Simulation summary

Within HSE06 ΔSCF on r2SCAN+rVV10 geometries, a surface Hf atom (bonded to 7 O; 1.8 Å below the adsorbate-free surface's top heavy atom) beside reacted acetic acid (split into C2H3O2 (on Hf) and H (on O)) on HfO2(-111) (monoclinic, hydroxylated, 2.3 terminal OH nm⁻² + 2.3 bridging OH nm⁻²) (areal coverage of 0.76 per square nanometer) (remark: its lab check passed, but had no case like this; other products may be lower; less sure for a transition metal in a compound) is found to have a Hf 4f7/2 core-level shift with respect to the substrate line of 0.19 eV.